{"formula": "wurtzite aluminum nitride", "sg": "No. 186", "case": "Zn incorporated on the Al sublattice next to Ca incorporated on the Al sublattice, charge 0, spin 1, about C1 symmetry, nucleus: Al with 4 N at 1.86 to 1.90 Å, 1.9 Å from the atom with the most spin, the higher in isotropic coupling's size of 2 such", "xc": "r2SCAN on HSE06 geometries", "remark": "the isotropic part lacks core polarization", "²⁷Al isotropic hyperfine coupling constant [MHz]": -12.8, "axial part b of the aluminum-27 hyperfine interaction (A∥ = A_iso + 2b) [MHz]": 0.25}